crystal, symmetry, method, a* − b*
SrLaCuSi3, No. 69, DFT (r2SCAN), -5.5